| Formula | Space group | Case | Method | Remark | Energy of substitution [eV] |
|---|---|---|---|---|---|
| orthorhombic Pt₃Cs₂Se₄ | Fmmm | P_Se, on 1 of 16 sublattice sites | r2SCAN+D3(BJ) | - | 0.9 |
| K3Ag2F7 | Ccce | Zn substituting for Ag, 1 in 4 | SevenNet-0 (machine-learned potential) | - | -3.5 |
| chalcopyrite CdSiAs2 | I-42d | Hg substituting for Cd, 1 in 10 | r2SCAN+D3(BJ)-ATM | - | 0.6 |
| tetragonal Al₂GaN₃ | P4/nmm | P_N (next to 5 Al and 1 Ga), on 1 of 24 sublattice sites | PBEsol | - | 5.3 |
| Hf3Zr2CN4 | I4/mmm | Ta substituting for Zr, 1 in 10 | PET-OMat-S (machine-learned potential) | - | 1.5 |
| hexagonal Zn₃Pt₂Sr | P6/mmm | Zr_Sr, on 1 of 6 sublattice sites | r2SCAN+D3(BJ) | - | 0.5 |
| β-Y₂Si₂O₇ | C2/m | Zn_Si, on 1 of 6 sublattice sites | PBEsol | - | 9.4 |
| hexagonal SrP | P6̄2m | Se_P (site 1 of 2), on 1 of 18 sublattice sites | HSE06 | - | -0.2 |
| rhombohedral Al₄CuNi₂Co | R3̄m | Ag_Ni, on 1 of 8 sublattice sites | SevenNet-l3i5 (machine-learned potential) | - | 1.8 |
| monoclinic InAgAu₂Y₃Mg₂ | Cm | Pt_Au, on 1 of 6 sublattice sites | r2SCAN+SOC | doubtful: it includes the strain energy of another functional's geometry | -0.6 |
| orthorhombic ZnBeSe₂ | Pna2₁ | Bi_Se (site 1 of 2), on 1 of 16 sublattice sites | PET-OMat-S (machine-learned potential) | - | 3.3 |
| SrPdP | P213 | In substituting for Pd, 1 in 8 | HSE06 | - | 1.9 |
| CdGaNO | Pca21 | In substituting for Ga, 1 in 8 | HSE06 | - | 1.5 |
| hexagonal NaH₃PNO₃ | P6₃ | Sr_Na, on 1 of 6 sublattice sites | vdW-DF-C09 | doubtful: it includes the strain energy of another functional's geometry | 1.2 |
| AgCdInSe3 | Cm | Au substituting for Cd, 1 in 6 | PET-OMat-S+D3(BJ) (machine-learned potential) | - | 1.6 |
| hexagonal AuCaP | P6₃/mmc | As_P, on 1 of 8 sublattice sites | HSE06 | doubtful: it includes the strain energy of another functional's geometry | 0.0 |
| tetragonal Ga₅RhLa | P4/mmm | Zn_Ga (12-fold site), on 1 of 20 sublattice sites | PBEsol | - | 0.4 |
| CoMn₂O₆ | - | Tc_Mn in a sheet, on 1 of 8 sublattice sites | r2SCAN+rVV10 | - | 1.8 |
| tetragonal GaZn₄Au | P4/mmm | Ge_Ga, on 1 of 4 sublattice sites | r2SCAN+D3(BJ) | doubtful | 0.5 |
| orthorhombic Al₂GaP₂Sb | Imm2 | Bi_Sb, on 1 of 5 sublattice sites | PBEsol | - | 0.6 |
| cubic Cu₄PdNb | F4̄3m | Mn_Nb, on 1 of 4 sublattice sites | r2SCAN | - | -0.1 |
| MoSi2-type AlCr₂ | - | Na_Cr, on 1 of 18 sublattice sites | r2SCAN | - | 3.7 |
| tetragonal Mo₅Sb₄ | I4/m | Pb_Sb, on 1 of 12 sublattice sites | PBEsol | - | 0.9 |
| monteponite (CdO) | - | Br_O, on 1 of 16 sublattice sites | HSE06 | doubtful: it includes the strain energy of another functional's geometry | 3.0 |